Relaxed structures from a DFT study of Ga on Hf's site near the interface of amorphous HfO2 on amorphous In3GaZn2O8

They can include metastable forms and reference structures, such as a clean host or a free molecule. Learned potentials proposed many of the starting structures, and made any amorphous part.

A periodic cell (Ga11Hf39In30O160Zn20, charge +1), relaxed in r2SCAN:
260
Lattice="11 0 0 0 11 0 0 0 26.6804" pbc="T T T"
O 4.375 5.71 0.311
In 1.743 9.224 0.269
O 5.096 10.966 0.495
Ga 0.84 4.05 0.734
O 3.497 8.232 0.716
In 9.628 1.798 0.934
O 10.516 5.362 0.894
Zn 5.082 1.832 1.069
O 0.418 7.747 1.108
O 7.016 5.254 1.402
Zn 6.909 7.347 1.415
O 8.859 7.305 1.544
O 7.443 9.637 1.47
In 9.635 9.357 1.786
O 0.583 2.579 1.898
O 0.725 10.169 1.917
In 1.884 0.922 2.001
O 1.948 5.013 1.983
In 4.878 9.475 1.957
In 3.674 6.469 2.09
Zn 7.238 0.373 2.309
In 8.892 5.237 2.323
O 3.579 2.129 2.408
Zn 5.934 4.082 2.449
Ga 0.748 6.428 2.399
O 9.254 0.377 2.475
O 6.43 2.23 2.504
O 9.148 3.173 2.75
O 5.401 7.573 2.758
O 3.147 10.378 2.947
Zn 3.033 3.765 3.3
O 2.137 7.303 3.287
O 4.606 4.989 3.462
O 5.803 10.662 3.558
O 10.518 5.888 3.656
In 1.575 9.208 3.743
Zn 4.276 0.839 3.814
O 10.286 9.054 3.888
Zn 7.765 2.402 3.952
In 10.99 3.374 3.967
O 0.709 1.261 4.244
O 7.896 5.609 4.217
In 9.975 0.097 4.513
In 5.771 6.554 4.663
In 9.251 7.349 4.677
O 1.863 3.876 4.815
O 8.032 0.658 4.942
O 7.289 8.064 4.913
In 6.658 9.918 5.355
O 3.529 1.345 5.466
O 7.049 3.071 5.648
O 9.786 3.627 5.635
O 3.859 6.875 5.737
Ga 8.085 4.63 5.829
O 1.882 9.191 5.811
In 1.558 1.269 6.209
In 2.61 5.226 6.228
O 6.315 5.464 6.352
O 4.761 9.695 6.377
O 10.71 0.061 6.521
O 9.907 7.962 6.547
Ga 3.4 8.426 6.603
Ga 4.274 0.419 6.886
In 7.649 1.438 6.939
Zn 5.499 3.571 6.855
Zn 0.328 9.191 6.978
O 7.482 10.368 7.237
O 5.589 1.563 7.429
O 8.819 5.342 7.405
O 3.817 4.179 7.506
O 1 5.532 7.459
In 10.537 3.985 7.672
O 2.732 0.352 7.864
O 0.849 2.3 7.922
Ga 9.142 7.078 7.923
O 9.065 2.318 8.11
Zn 6.45 6.029 8.157
O 2.949 8.083 8.406
In 10.314 0.579 8.564
O 7.548 7.561 8.748
O 6.372 4.061 8.805
O 0.515 9.745 8.882
Zn 1.405 6.691 8.976
In 7.043 9.653 9.117
O 10.392 7.016 9.281
Zn 5.442 1.314 9.432
Zn 2.131 2.03 9.351
In 4.362 4.441 9.546
In 2.644 9.919 9.473
O 4.983 10.39 9.601
O 7.294 1.247 9.832
In 8.005 3.332 9.843
O 9.999 4.25 9.814
O 5.332 6.403 9.773
O 9.061 10.039 9.753
O 4.003 2.44 9.902
O 2.68 5.63 10.184
Ga 10.504 8.78 10.271
O 10.424 1.22 10.516
O 2.289 0.517 10.726
In 3.735 7.346 10.71
Ga 9.758 5.911 10.785
O 1.298 7.904 10.752
In 6.958 7.047 11.099
O 1.655 3.018 11.151
O 6.629 9.088 11.183
In 8.57 0.558 11.317
O 7.98 5.258 11.258
O 9.145 7.657 11.329
O 3.497 9.182 11.546
In 10.629 3.033 11.606
Ga 5.131 10.134 11.583
Zn 0.76 0.349 11.836
In 3.545 1.938 11.944
O 8.532 2.731 11.92
O 4.067 4.065 12.12
In 2.07 4.829 12.064
O 10.787 9.666 12.075
O 5.424 0.912 12.245
O 10.836 5.235 12.185
O 5.173 6.815 12.48
In 1.294 8.316 12.806
Zn 8.114 4.279 13.046
O 10.815 1.464 13.126
In 9.074 8.745 13.123
O 8.107 10.682 13.119
Ga 4.952 5.154 13.27
O 2.191 6.462 13.425
O 2.589 0.988 13.563
O 5.182 9.863 13.636
O 1.207 3.874 13.917
O 6.435 4.291 13.891
O 7.607 7.563 13.943
O 10.604 7.517 13.965
Zn 5.768 8.034 13.965
Hf 6.314 0.472 14.208
Hf 0.097 5.596 14.296
Zn 3.364 10.353 14.314
Zn 9.701 0.713 14.618
Hf 1.136 1.997 14.692
O 2.204 8.777 14.679
O 9.236 4.897 14.764
O 4.206 5.312 14.988
O 5.214 2.007 15.101
O 7.996 0.639 15.406
Hf 3.052 6.986 15.399
O 0.421 10.968 15.376
Zn 8.13 6.594 15.511
O 10.348 2.437 15.584
O 4.806 8.008 15.662
Hf 5.776 3.978 15.837
O 1.287 6.011 15.918
O 5.774 10.777 16.105
O 2.434 2.364 16.205
Ga 9.249 3.651 16.348
O 3.096 10.729 16.259
O 6.661 5.657 16.44
O 7.477 2.994 16.484
Hf 1.331 9.774 16.641
Hf 4.283 1.238 16.808
O 7.567 8.089 16.943
O 9.584 6.238 17.16
Hf 5.744 9.028 17.151
Hf 7.782 1.027 17.346
O 2.531 7.836 17.333
O 10.843 8.363 17.317
O 4.508 3.491 17.354
O 0.244 4.182 17.561
O 8.903 5.036 17.711
O 9.443 10.743 17.656
Hf 0.695 6.495 17.828
Hf 2.097 3.371 17.886
O 5.905 1.329 18.236
Hf 9.034 8.802 18.238
O 9.232 2.183 18.256
Hf 6.924 6.207 18.341
O 1.278 10.709 18.45
O 5.302 7.449 18.455
O 4.454 9.942 18.532
O 7.195 10.092 18.501
O 3.357 1.861 18.657
O 2.24 5.218 18.785
O 0.903 2.184 19.093
Hf 10.482 0.577 19.217
O 6.096 4.755 19.241
Hf 5.225 2.99 19.424
Hf 10.214 3.692 19.373
Hf 3.562 8.185 19.372
O 8.326 7.231 19.462
O 10.704 5.837 19.558
O 1.447 7.692 19.708
O 10.022 9.483 19.929
Hf 5.918 10.717 20.041
Hf 2.502 0.669 20.075
O 6.821 2.375 20.454
O 8.662 4.492 20.467
O 4.513 1.05 20.71
O 9.843 1.972 20.686
Hf 1.553 5.768 20.705
O 3.625 6.639 20.702
O 2.692 9.69 20.709
O 5.09 9.067 20.906
O 0.625 0.181 20.99
O 0.504 3.977 21.048
O 4.282 3.712 21.099
Hf 9.282 6.301 21.09
Hf 0.665 9.07 21.184
O 7.34 10.645 21.402
O 2.301 1.915 21.707
Hf 7.578 3.441 21.901
O 0.096 6.956 21.878
Hf 0.311 2.113 22.095
O 8.055 7.575 22.081
Hf 4.43 5.484 22.221
O 6.446 5.156 22.32
Hf 4.165 2.138 22.63
O 2.286 5.608 22.571
Hf 3.912 9.11 22.581
Hf 8.205 9.49 22.665
O 1.964 8.544 22.799
O 10.227 9.385 22.775
O 8.882 5.254 22.953
O 4.186 0.016 23.094
O 6.232 2.345 23.174
O 8.948 2.559 23.23
O 4.837 7.346 23.263
O 4.075 4.032 23.611
O 0.613 0.645 23.719
O 0.463 3.229 23.813
Hf 7.282 6.535 23.763
Hf 1.37 6.86 23.838
O 8.626 10.877 24.244
O 7.28 8.597 24.262
O 3.23 1.823 24.545
Hf 9.739 4.187 24.52
Hf 7.541 1.675 24.621
Hf 10.518 10.219 24.689
O 3.77 9.171 24.837
O 6.142 0.17 24.891
O 10.956 5.875 24.887
O 5.786 5.762 24.973
O 2.826 6.292 25.058
Hf 4.137 0.097 25.243
O 0.599 8.474 25.235
Hf 1.188 1.866 25.265
O 8.042 3.481 25.426
O 8.466 6.183 25.401
Hf 3.866 4.285 25.584
Hf 4.523 7.357 25.576
Hf 7.29 9.879 26.073
O 10.862 0.527 26.198
O 10.598 3.091 26.179
O 9.297 9.113 26.203
O 5.293 3.114 26.344
O 2.175 3.487 26.272
Zn 6.759 4.625 26.285
Hf 10.045 7.082 26.338
O 2.405 0.282 26.502
O 7.945 0.943 26.602
O 6.062 8.264 26.564

A periodic cell (Ga11Hf39In30O160Zn20, charge +1), relaxed in r2SCAN:
260
Lattice="11 0 0 0 11 0 0 0 26.6804" pbc="T T T"
O 4.348 5.72 0.308
In 1.732 9.226 0.253
O 5.078 10.996 0.501
Ga 0.841 4.064 0.73
O 3.487 8.244 0.705
In 9.63 1.814 0.937
O 10.501 5.366 0.886
Zn 5.062 1.861 1.078
O 0.42 7.75 1.11
O 7.004 5.28 1.409
Zn 6.902 7.364 1.414
O 7.411 9.645 1.469
O 8.853 7.322 1.566
In 9.605 9.371 1.775
O 0.584 2.592 1.902
In 4.864 9.494 1.945
O 0.689 10.188 1.882
In 1.875 0.929 1.961
O 1.94 5.041 1.961
In 3.652 6.495 2.084
Zn 7.204 0.406 2.272
In 8.881 5.236 2.32
O 3.566 2.127 2.414
Ga 0.73 6.434 2.405
O 9.22 0.389 2.461
O 6.425 2.268 2.493
Zn 5.916 4.115 2.45
O 5.379 7.593 2.747
O 9.136 3.174 2.754
O 3.115 10.386 2.915
Zn 3.017 3.78 3.245
O 2.112 7.319 3.298
O 4.583 5.014 3.464
O 5.758 10.698 3.538
O 10.491 5.903 3.65
In 1.522 9.232 3.686
Zn 4.203 0.831 3.847
O 10.246 9.073 3.883
Zn 7.725 2.432 3.964
In 10.981 3.347 3.973
O 7.864 5.607 4.223
O 0.676 1.244 4.251
In 9.909 0.123 4.485
In 9.2 7.36 4.629
O 1.85 3.918 4.744
In 5.736 6.581 4.659
O 7.968 0.684 4.933
O 7.251 8.09 4.879
In 6.598 9.939 5.32
O 3.459 1.288 5.514
O 9.754 3.623 5.618
O 7.011 3.091 5.681
O 3.803 6.931 5.7
Ga 8.051 4.637 5.838
O 1.821 9.341 5.751
In 2.601 5.243 6.143
In 1.501 1.072 6.228
O 6.288 5.513 6.362
O 4.721 9.689 6.392
O 10.578 0.052 6.497
O 9.867 7.865 6.531
Ga 3.3 8.481 6.558
In 7.603 1.426 6.948
Zn 5.46 3.599 6.902
Zn 0.226 9.174 6.878
Ga 4.227 0.396 6.952
O 7.443 10.349 7.199
O 5.534 1.586 7.406
O 0.967 5.47 7.368
O 3.786 4.291 7.521
O 8.776 5.245 7.463
In 10.543 3.928 7.634
O 2.692 0.286 7.946
O 0.807 2.21 7.928
Ga 9.13 6.975 7.917
O 9.055 2.311 8.097
Zn 6.305 6.067 8.17
O 2.732 8.109 8.295
In 10.286 0.593 8.58
O 0.401 9.75 8.743
O 6.271 4.107 8.832
Zn 1.458 6.653 8.805
O 7.543 7.524 8.755
In 6.96 9.655 9.06
O 10.45 6.971 9.259
Zn 5.384 1.368 9.413
Zn 2.093 1.94 9.355
In 4.224 4.52 9.583
In 2.499 9.811 9.58
O 4.971 10.437 9.569
O 7.252 1.25 9.675
In 7.979 3.393 9.739
O 8.992 10.034 9.746
O 10.022 4.235 9.795
O 5.212 6.455 9.823
O 3.933 2.48 9.864
Ga 10.379 8.754 10.064
O 2.522 5.809 10.263
O 10.398 1.105 10.62
O 2.216 0.493 10.799
Ga 9.797 5.885 10.815
O 1.022 8.524 10.934
In 6.975 7.054 10.979
O 6.597 9.075 11.131
In 8.413 0.588 11.241
O 1.63 3.027 11.174
O 7.996 5.283 11.195
In 3.762 7.23 11.192
O 9.193 7.698 11.289
O 3.529 9.202 11.524
Ga 5.13 10.172 11.526
In 10.579 3.017 11.576
O 8.453 2.704 11.756
In 3.518 1.975 11.903
Zn 0.693 0.333 11.954
O 4.011 4.168 12.031
In 1.964 4.862 12.132
O 5.392 0.94 12.214
O 10.801 5.173 12.235
O 5.4 6.772 12.549
Zn 7.993 4.19 12.927
In 1.165 8.361 12.974
O 10.73 10.006 13.04
O 7.956 10.655 12.992
In 9.062 8.727 13.097
O 2.604 6.712 13.154
O 10.785 1.731 13.313
Ga 4.951 5.12 13.267
O 2.615 1.063 13.6
O 5.193 9.903 13.646
O 6.318 4.057 13.802
O 10.598 7.329 13.899
O 1.327 3.971 13.988
Zn 5.829 8.092 13.969
O 7.656 7.667 14.053
Hf 6.397 0.465 14.202
Zn 3.4 10.38 14.327
Zn 9.878 0.329 14.399
O 9.06 4.584 14.487
Hf 10.911 5.439 14.532
Hf 1.279 2.058 14.707
O 2.172 8.845 14.759
O 4.286 5.333 15.004
O 5.203 1.933 15.138
O 8.219 0.602 15.294
Hf 3.134 7.046 15.363
O 0.513 0.282 15.595
Zn 8.329 6.783 15.564
O 4.893 8.029 15.668
Hf 5.759 3.909 15.788
O 1.498 5.976 15.839
O 5.993 10.763 16.139
O 2.539 2.347 16.246
O 10.726 3.506 16.157
O 9.995 6.076 16.34
O 3.191 10.697 16.277
O 7.452 2.857 16.391
Ga 8.835 4.143 16.352
O 6.931 5.474 16.365
Hf 1.376 9.83 16.698
Hf 4.42 1.136 16.881
O 7.679 7.97 17.032
Hf 5.863 8.951 17.194
Hf 7.892 0.963 17.256
O 2.559 7.865 17.311
O 10.876 8.396 17.347
O 4.578 3.463 17.399
O 0.337 4.026 17.392
Hf 0.672 6.522 17.636
O 9.555 10.685 17.615
Hf 2.294 3.293 17.944
O 8.668 4.626 18.12
O 6.038 1.292 18.29
O 9.306 2.022 18.267
Hf 7.101 6.043 18.341
Hf 9.075 8.844 18.322
O 5.36 7.397 18.416
O 4.559 9.935 18.496
O 7.292 10.037 18.514
O 1.383 10.676 18.507
O 3.479 1.788 18.693
O 2.153 5.171 18.684
O 0.996 2.163 19.092
Hf 10.549 0.574 19.224
Hf 10.068 3.655 19.339
O 6.045 4.811 19.341
Hf 3.625 8.159 19.342
O 10.711 5.823 19.407
Hf 5.34 2.979 19.469
O 8.398 7.187 19.464
O 1.494 7.72 19.707
O 10.054 9.508 19.976
Hf 5.977 10.704 20.038
Hf 2.561 0.661 20.128
O 6.909 2.42 20.519
O 8.732 4.476 20.633
Hf 1.54 5.77 20.608
O 3.646 6.569 20.598
O 9.885 1.954 20.678
O 2.762 9.686 20.724
O 4.593 1.029 20.752
O 5.133 9.049 20.895
O 0.684 0.186 21.011
O 0.488 4.007 21.014
O 4.316 3.675 21.102
Hf 9.329 6.307 21.1
Hf 0.73 9.071 21.183
O 7.398 10.645 21.389
O 2.342 1.938 21.721
O 0.123 6.964 21.828
Hf 7.573 3.487 22.004
Hf 0.352 2.165 22.07
O 8.086 7.573 22.076
Hf 4.423 5.486 22.173
O 6.436 5.182 22.359
O 2.29 5.628 22.498
Hf 3.944 9.12 22.578
Hf 4.199 2.145 22.653
Hf 8.249 9.489 22.66
O 1.996 8.543 22.801
O 10.265 9.377 22.784
O 8.874 5.288 23.02
O 4.198 0.025 23.108
O 6.239 2.357 23.235
O 4.829 7.339 23.24
O 8.96 2.576 23.271
O 4.07 4.053 23.595
O 0.632 0.665 23.716
O 0.477 3.254 23.809
Hf 7.284 6.553 23.778
Hf 1.385 6.846 23.803
O 7.293 8.612 24.247
O 8.644 10.882 24.242
Hf 9.752 4.194 24.542
O 3.257 1.844 24.565
Hf 7.562 1.673 24.658
Hf 10.541 10.237 24.68
O 3.786 9.175 24.834
O 6.155 0.167 24.902
O 10.96 5.896 24.879
O 5.79 5.777 24.989
O 2.828 6.282 25.024
O 0.607 8.484 25.226
Hf 4.146 0.102 25.251
Hf 1.198 1.88 25.258
O 8.453 6.213 25.44
O 8.062 3.483 25.468
Hf 3.873 4.286 25.572
Hf 4.514 7.356 25.574
Hf 7.298 9.869 26.063
O 10.863 0.551 26.193
O 10.615 3.099 26.183
O 9.305 9.124 26.207
O 2.184 3.495 26.28
Zn 6.769 4.643 26.291
Hf 10.052 7.092 26.336
O 5.304 3.133 26.35
O 2.399 0.284 26.49
O 6.061 8.268 26.546
O 7.948 0.937 26.62

A periodic cell (Ga11Hf39In30O160Zn20, charge +1), relaxed in r2SCAN:
260
Lattice="11 0 0 0 11 0 0 0 26.6804" pbc="T T T"
In 1.718 9.233 0.246
O 4.322 5.719 0.301
O 5.051 0.003 0.505
Ga 0.834 4.067 0.734
O 3.471 8.246 0.705
In 9.612 1.821 0.942
O 10.495 5.37 0.884
Zn 5.05 1.87 1.077
O 0.409 7.755 1.106
O 6.986 5.291 1.424
Zn 6.896 7.379 1.422
O 7.401 9.634 1.467
O 8.848 7.323 1.571
In 9.601 9.371 1.776
O 0.577 2.597 1.907
In 4.852 9.498 1.946
O 0.686 10.19 1.883
In 1.866 0.933 1.981
O 1.934 5.042 1.966
In 3.649 6.495 2.087
Zn 7.197 0.407 2.253
In 8.874 5.239 2.319
O 3.561 2.132 2.417
Ga 0.724 6.438 2.4
O 9.213 0.387 2.461
O 6.417 2.27 2.496
Zn 5.916 4.115 2.472
O 9.129 3.176 2.754
O 5.369 7.599 2.752
O 3.114 10.392 2.923
Zn 3.015 3.785 3.25
O 2.107 7.32 3.295
O 4.58 5.019 3.473
O 5.764 10.701 3.535
O 10.49 5.899 3.647
In 1.523 9.232 3.687
Zn 4.214 0.837 3.846
O 10.25 9.074 3.885
Zn 7.723 2.425 3.966
In 10.985 3.355 3.971
O 0.69 1.242 4.241
O 7.869 5.607 4.227
In 9.918 0.126 4.484
In 9.207 7.359 4.633
In 5.744 6.585 4.664
O 1.855 3.915 4.755
O 7.98 0.687 4.94
O 7.26 8.095 4.873
In 6.612 9.946 5.318
O 3.48 1.297 5.517
O 9.767 3.62 5.619
O 7.027 3.091 5.688
O 3.812 6.932 5.701
Ga 8.067 4.637 5.841
O 1.836 9.345 5.751
In 1.521 1.071 6.221
In 2.623 5.236 6.15
O 6.307 5.518 6.367
O 4.737 9.692 6.387
O 10.597 0.055 6.495
O 9.889 7.859 6.532
Ga 3.316 8.485 6.557
Zn 5.483 3.599 6.913
Zn 0.241 9.176 6.876
Ga 4.25 0.399 6.953
In 7.631 1.428 6.96
O 7.462 10.348 7.2
O 5.56 1.586 7.408
O 0.988 5.468 7.374
O 3.813 4.297 7.534
O 8.802 5.242 7.464
In 10.564 3.923 7.634
O 2.715 0.283 7.943
O 0.836 2.21 7.922
Ga 9.173 6.965 7.927
O 9.087 2.311 8.105
Zn 6.344 6.064 8.176
O 2.758 8.11 8.298
In 10.32 0.594 8.582
O 0.424 9.742 8.741
O 6.31 4.11 8.843
Zn 1.489 6.651 8.804
O 7.587 7.512 8.768
In 6.992 9.634 9.058
Zn 2.132 1.941 9.342
O 10.486 6.97 9.275
Zn 5.425 1.36 9.415
In 4.265 4.52 9.596
In 2.521 9.812 9.581
O 5.016 10.433 9.566
O 7.291 1.274 9.69
O 9.017 10.033 9.745
In 8.011 3.397 9.769
O 10.054 4.238 9.803
O 5.255 6.454 9.831
O 3.972 2.476 9.855
Ga 10.403 8.757 10.07
O 2.562 5.829 10.268
O 10.44 1.089 10.625
O 2.241 0.498 10.786
Ga 9.838 5.882 10.841
In 7.02 7.04 10.992
O 1.037 8.559 10.959
O 6.63 9.058 11.127
In 8.453 0.584 11.243
O 1.681 3.041 11.156
O 8.046 5.275 11.243
In 3.81 7.244 11.192
O 9.236 7.699 11.311
O 3.563 9.212 11.516
Ga 5.173 10.166 11.524
In 10.634 3.008 11.564
O 8.511 2.696 11.782
In 3.558 1.968 11.889
Zn 0.738 0.314 11.97
O 4.068 4.174 12.016
In 2.012 4.872 12.121
O 5.439 0.936 12.202
O 10.846 5.166 12.256
O 5.438 6.784 12.554
Zn 8.106 4.163 13
In 1.163 8.35 12.994
O 7.987 10.636 12.983
In 9.088 8.73 13.119
O 10.753 10.01 13.089
O 2.63 6.729 13.166
O 10.866 1.736 13.301
Ga 5.019 5.119 13.253
O 2.663 1.032 13.564
O 5.238 9.891 13.642
O 6.4 4.093 13.813
O 1.431 4.001 13.979
O 10.617 7.298 13.952
Zn 5.888 8.088 13.984
O 7.71 7.632 14.079
Hf 6.436 0.472 14.185
Zn 3.438 10.367 14.307
Zn 9.907 0.385 14.416
O 9.217 4.437 14.584
Hf 10.994 5.42 14.582
Hf 1.353 2.079 14.691
O 2.187 8.855 14.757
O 4.309 5.34 14.976
O 5.27 1.938 15.114
O 8.233 0.673 15.265
Hf 3.162 7.051 15.329
O 0.557 0.346 15.606
Zn 8.399 6.798 15.614
O 4.906 8.035 15.66
Hf 5.771 3.905 15.786
O 1.526 6.047 15.894
O 2.766 2.267 16.129
O 6.032 10.775 16.144
O 0.534 3.539 16.31
O 3.243 10.656 16.274
Ga 8.781 4.186 16.445
O 6.969 5.479 16.359
O 10.039 5.99 16.42
O 7.412 2.868 16.46
Hf 1.4 9.878 16.683
Hf 4.427 1.149 16.86
O 10.31 3.163 17.014
O 7.656 7.99 17.022
Hf 5.831 8.975 17.194
Hf 7.819 0.958 17.26
O 2.572 7.918 17.333
O 10.85 8.461 17.302
O 4.599 3.49 17.398
O 9.528 10.724 17.587
Hf 0.702 6.657 17.683
Hf 2.175 3.248 17.768
O 8.528 4.644 18.232
O 5.974 1.296 18.322
Hf 9.037 8.882 18.3
Hf 7.044 6.065 18.36
O 5.322 7.417 18.407
O 4.534 9.95 18.513
O 7.262 10.041 18.519
O 1.365 10.729 18.49
O 8.971 1.917 18.575
O 2.006 5.087 18.567
O 3.368 1.831 18.658
O 0.79 2.269 18.904
Hf 10.476 0.584 19.242
Hf 9.964 3.6 19.345
Hf 3.596 8.159 19.322
O 5.965 4.873 19.4
O 10.673 5.783 19.355
Hf 5.274 3.026 19.455
O 8.369 7.213 19.455
O 1.433 7.692 19.645
O 10.026 9.52 19.957
Hf 5.955 10.726 20.043
Hf 2.557 0.626 20.102
O 3.578 6.526 20.53
O 6.81 2.454 20.559
Hf 1.49 5.713 20.571
O 4.542 1.025 20.731
O 8.723 4.453 20.703
O 2.728 9.652 20.701
O 9.891 1.939 20.757
O 5.111 9.06 20.906
O 0.681 0.182 20.977
O 0.47 3.983 20.999
O 4.245 3.676 21.099
Hf 9.288 6.307 21.081
Hf 0.695 9.061 21.167
O 7.378 10.66 21.394
O 2.322 1.926 21.681
O 0.091 6.952 21.777
Hf 7.515 3.491 22.035
Hf 0.361 2.164 22.095
Hf 4.38 5.489 22.14
O 8.063 7.577 22.075
O 6.393 5.191 22.37
O 2.248 5.629 22.47
Hf 4.167 2.153 22.644
Hf 3.913 9.124 22.575
Hf 8.22 9.496 22.661
O 1.958 8.539 22.782
O 10.241 9.384 22.766
O 8.839 5.304 23.048
O 4.17 0.031 23.102
O 4.769 7.338 23.223
O 6.19 2.36 23.274
O 8.9 2.589 23.316
O 4.035 4.069 23.579
O 0.626 0.662 23.72
O 0.446 3.258 23.823
Hf 7.266 6.553 23.783
Hf 1.363 6.839 23.792
O 7.266 8.61 24.246
O 8.619 10.883 24.25
O 3.232 1.854 24.554
Hf 9.714 4.196 24.559
Hf 7.526 1.683 24.689
Hf 10.52 10.238 24.677
O 3.758 9.183 24.833
O 6.133 0.156 24.907
O 10.934 5.903 24.869
O 5.765 5.786 24.989
O 2.8 6.283 25.015
Hf 4.125 0.11 25.247
O 0.59 8.489 25.219
Hf 1.177 1.881 25.272
O 8.045 3.482 25.524
O 8.427 6.214 25.46
Hf 3.859 4.285 25.56
Hf 4.486 7.359 25.574
Hf 7.281 9.861 26.062
O 10.836 0.548 26.191
O 10.603 3.098 26.195
O 9.289 9.121 26.204
O 5.29 3.127 26.333
O 2.171 3.497 26.278
Zn 6.744 4.664 26.304
Hf 10.039 7.095 26.334
O 2.378 0.297 26.488
O 6.038 8.267 26.545
O 7.923 0.928 26.64
